Compound & Space group & Theory & Mean energy of a set of vacancies [eV] \\
\hline
Ti2GeSi3 & C2 & DFT (r2SCAN) & 2.23 \\
Zr$_{5}$Ge$_{3}$ & P6$_{3}$/mcm, hexagonal & DFT (r2SCAN) & 2.27 \\
Ti$_{5}$Si$_{3}$ & P6$_{3}$/mcm, hexagonal & DFT (PBEsol) & 2.62 \\
TmLu$_{3}$Al$_{8}$ & R3m, rhombohedral & DFT (r2SCAN) & 1.82 \\
ZrSi & I4$_{1}$/amd, tetragonal & DFT (r2SCAN) & 2.26 \\
Ca$_{2}$NiSi$_{3}$ & Fddd, orthorhombic & DFT (r2SCAN) & 2.14 \\
Zr$_{3}$Fe$_{5}$Al & P6$_{3}$/mcm, hexagonal & DFT (r2SCAN) & 2.85 \\
Co2TiGe & Fm-3m & DFT (r2SCAN) & 1.13 \\
Zr$_{15}$Ni$_{16}$Sn$_{14}$Sb$_{2}$ & Cm, monoclinic & DFT (r2SCAN) & 2.53 \\
Ti$_{3}$Cr$_{2}$Tc$_{2}$ & R$\bar{3}$m, rhombohedral & DFT (r2SCAN) & 2.40 \\
Mn3FeCo4 & P4/mmm & DFT (r2SCAN) & 2.28 \\
TiTaCo$_{3}$Ga & P3m1, trigonal & DFT (r2SCAN) & 1.59 \\
Zr$_{2}$Fe$_{3}$Al & R$\bar{3}$m, rhombohedral & DFT (r2SCAN) & 2.74 \\
TiMnCo & Imma, orthorhombic & DFT (r2SCAN) & 2.56 \\
Ti6InGa2 & C2/m & DFT (r2SCAN) & 0.97 \\
ScHf & P$\bar{6}$m2, hexagonal & DFT (r2SCAN) & 2.50 \\
Sc$_{2}$Fe$_{3}$Co & P6$_{3}$/mmc, hexagonal & DFT (r2SCAN) & 2.86 \\
Lu$_{2}$TiTa$_{2}$Si$_{4}$ & P4$_{1}$, tetragonal & DFT (r2SCAN) & 2.73 \\
CaBe5 & P6/mmm & DFT (PBEsol) & 1.64 \\
Ru$_{2}$Si & P$\bar{6}$2m, hexagonal & DFT (r2SCAN) & 0.85 \\
Zr$_{3}$Mo$_{4}$Ge$_{2}$Si$_{2}$ & Immm, orthorhombic & DFT (r2SCAN) & 2.28 \\
Ca$_{2}$Y$_{3}$Ge$_{3}$ & P6$_{3}$/mcm, hexagonal & DFT (r2SCAN) & 2.07 \\
Zr$_{8}$GeSi$_{7}$ & C2, monoclinic & DFT (r2SCAN) & 2.14 \\
TiVMnFe & F-43m & DFT (r2SCAN) & 1.80 \\